{"formula": "Ti₅Ge₃", "sg": "No. 193", "case": "point defect Mg_Ti (8-fold site), substituted fraction x = 1/20", "xc": "DFT (PBEsol)", "ΔE_sub [eV]": 1.61}
{"formula": "Na₂BaSi₄", "sg": "No. 46", "case": "point defect Ca_Na (13-fold site), substituted fraction x = 1/8", "xc": "DFT (PBE)", "ΔE_sub [eV]": -0.12}
{"formula": "α-Sn", "sg": "Fd-3m", "case": "As substituting for Sn, 1 in 32", "xc": "DFT (PBEsol)", "remark": "doubtful", "ΔE_sub [eV]": 0.33}
{"formula": "γ-MoC", "sg": "P-6m2", "case": "W substituting for Mo, 1 in 18", "xc": "MACE-MPA-0 (machine-learned potential)", "ΔE_sub [eV]": -0.07}
{"formula": "MgZn₂O₃", "sg": "No. 25", "case": "point defect La_Mg, substituted fraction x = 1/8", "xc": "SevenNet-0 (machine-learned potential)", "ΔE_sub [eV]": -0.32}
{"formula": "Na₅Cl₄Br", "sg": "No. 12", "case": "point defect Li_Na (site 3 of 3), substituted fraction x = 1/15", "xc": "DFT-LDA", "remark": "doubtful: it includes the strain energy of another functional's geometry", "ΔE_sub [eV]": 0.02}
{"formula": "Cd₂Al₅", "sg": "No. 139", "case": "point defect Li_Cd, substituted fraction x = 1/10", "xc": "PET-OMat-S (machine-learned potential)", "ΔE_sub [eV]": -0.92}
{"formula": "h-TiAl₂", "case": "point defect Hf_Ti, substituted fraction x = 1/12", "xc": "PET-MAD-S 1.6 (machine-learned potential)", "ΔE_sub [eV]": 0.17}
{"formula": "Pb₄CdSnTe₆", "sg": "No. 164", "case": "point defect Sb_Pb (site 2 of 2), substituted fraction x = 1/12", "xc": "r2SCAN meta-GGA", "remark": "doubtful: it includes the strain energy of another functional's geometry", "ΔE_sub [eV]": 1.51}
{"formula": "rock-salt TiC", "sg": "Fm-3m", "case": "Mn substituting for Ti, 1 in 16", "xc": "PET-OMat-S (machine-learned potential)", "ΔE_sub [eV]": 2.47}
{"formula": "InGa₂N₃", "sg": "No. 156", "case": "point defect Pb_In (site 2 of 2), substituted fraction x = 1/6", "xc": "MACE-MPA-0 (machine-learned potential)", "ΔE_sub [eV]": 1.95}
{"formula": "Si₂CGe", "sg": "No. 156", "case": "point defect P_Si (3-fold site), substituted fraction x = 1/18", "xc": "DFT-LDA", "remark": "doubtful: it includes the strain energy of another functional's geometry", "ΔE_sub [eV]": 1.05}
{"formula": "SnMoS₄", "sg": "No. 187", "case": "point defect Bi_Sn, substituted fraction x = 1/4", "xc": "PBE+D3(BJ)", "ΔE_sub [eV]": 1.41}
{"formula": "C14 HfAl₂", "case": "point defect Zr_Hf, substituted fraction x = 1/12", "xc": "PET-MAD-S 1.6 (machine-learned potential)", "ΔE_sub [eV]": -0.32}
{"formula": "In₃GaAl₃As₇", "sg": "No. 8", "case": "point defect S_As (site 3 of 7), substituted fraction x = 1/21", "xc": "PBE+D3(BJ)", "remark": "doubtful: it includes the strain energy of another functional's geometry", "ΔE_sub [eV]": -0.18}
{"formula": "antifluorite diiridium phosphide", "case": "point defect B_P, substituted fraction x = 1/8", "xc": "PET-MAD-S 1.6 (machine-learned potential)", "ΔE_sub [eV]": 1.55}